Task: estimate the r2SCAN result for the (110) facet of La5Ag3 (space group P4/mmm).
Answer: E_surf 0.8 J m-2